Simulation summary

CaMoN3 (C2/m) was studied in r2SCAN meta-GGA, where its net magnetization equals 0.00 Bohr magnetons per atom.
Pnma LaYO3(001) on P42/mnm GeO2(110), fit 2 was studied in r2SCAN+rVV10 with HSE06 band edges, where its valence band offset E_v(film) − E_v(substrate) equals -0.135 eV and its conduction band offset E_c(film) − E_c(substrate) equals 2.47 eV.
Within r2SCAN+rVV10 with HSE06 band edges, the rhombohedral NaLuS2 (0001)/hexagonal BN (0001) interface is found to have a valence band offset E_v(film) − E_v(substrate) of 3.21 eV and a conduction band offset E_c(film) − E_c(substrate) of 0.938 eV.
the monoclinic SrNb2O6 (011)/tetragonal BaTiO3 (100) interface was studied in r2SCAN+rVV10 with HSE06 band edges, where its valence band offset E_v(film) − E_v(substrate) equals -0.465 eV and its conduction band offset E_c(film) − E_c(substrate) equals 0.761 eV.
Within r2SCAN+rVV10, a cubic LaB6 (111)/rhombohedral Ba3As2O8 (0001) junction (remark: this method failed a lab check: work of separation) is found to have a work of separation of 0.719 J m-2.
the rhombohedral KPrO2 (0001)/cubic CdF2 (111) interface was studied in r2SCAN+rVV10 with HSE06 band edges (remark: 4f levels left out), where its valence band offset E_v(film) − E_v(substrate) equals 4.28 eV and its conduction band offset E_c(film) − E_c(substrate) equals 4.08 eV.
a cubic ZnSe (110)/orthorhombic Sr3Sn2O7 (100) junction, coincidence cell 2 was studied in r2SCAN+rVV10, where its work of separation equals 0.463 J m-2, its smallest cross-interface atomic separation equals 1.93 Å and its interfacial dipole energy equals 1.65 eV.
the tetragonal CdZnTe2 (100) [zincblende (110)]/cubic CsH (100) interface, coincidence cell 4 was studied in r2SCAN+rVV10 with HSE06 band edges, where its valence band offset E_v(film) − E_v(substrate) equals -0.292 eV and its conduction band offset E_c(film) − E_c(substrate) equals -1.98 eV.